| Formula | Case | Functional | Total spin population on the Mn atoms [electrons] | Total spin population on the Si atoms [electrons] |
|---|---|---|---|---|
| Si-I | interstitial manganese atom, charge state +1, S = 2, approximately C_3v symmetry | r2SCAN on HSE06 geometries | 3.51 | 0.49 |